Simulation summary

## orthorhombic Ni4Nb2O9 (100) surface [Pbcn], Ni2O2 termination above O
r²SCAN+U results
Ni magnetic moment (topmost sites, within atomic spheres): 1.59 μ_B

## L12 Ni3Ga (111) surface, Ni3Ga termination above Ni3Ga
r²SCAN results
Ni magnetic moment (topmost sites, within atomic spheres): 0.47 μ_B

## Eu(ClO4)3 (europium triperchlorate) [P63/m], (11-20) slab, O termination above 2 O, a half-occupied layer of Cl2O2, 2 O, Cl, 2 O and Cl
r²SCAN results
Eu magnetic moment (topmost sites, within atomic spheres): 6.11 μ_B

## NiMnP2O7 (20-1) surface [C2], O termination above O, a half-occupied layer of NiMnP2O2 and O
r²SCAN+U results
Ni magnetic moment (topmost sites, within atomic spheres): 1.63 μ_B
Mn magnetic moment (topmost sites, within atomic spheres): 3.99 μ_B

## Mn5Ge2 [Ibam], (021) surface, ending in Mn over Mn and MnGe2
r²SCAN results
Mn magnetic moment (topmost sites, within atomic spheres): 3.87 μ_B

## Mg2MnTe3 (010) surface [Cc], MgMnTe2 termination above Mg2Te2
r²SCAN+rVV10 results
Mn magnetic moment (topmost sites, within atomic spheres): 4.41 μ_B

## UAl2 (uranium dialuminide) [Fd-3m], (100) slab, a half-occupied layer of U termination above 2 Al
r²SCAN results
U magnetic moment (topmost sites, within atomic spheres): 2.71 μ_B

## DyFe4Al8 (110) surface [I4/mmm], a half-occupied layer of Fe termination above 2 Al
r²SCAN results
remark: 4f moments left out
Fe magnetic moment (topmost sites, within atomic spheres): 2.76 μ_B

## columbite nickel(II) niobate (110) surface, O termination above O and NiNb
r²SCAN+U results
Ni magnetic moment (topmost sites, within atomic spheres): 1.65 μ_B

## Mn3Ni2RhP3 (010) surface [Amm2], Mn termination above P
r²SCAN results
Mn magnetic moment (topmost sites, within atomic spheres): 3.87 μ_B

## Co2Ni3Cu (101) surface [P4/mmm], CoNi termination above NiCu
r²SCAN results
Co magnetic moment (topmost sites, within atomic spheres): 2.09 μ_B
Ni magnetic moment (topmost sites, within atomic spheres): 0.78 μ_B

## β-manganese(II) pyrovanadate (111) surface, O termination above O
r²SCAN+U results
Mn magnetic moment (topmost sites, within atomic spheres): 3.99 μ_B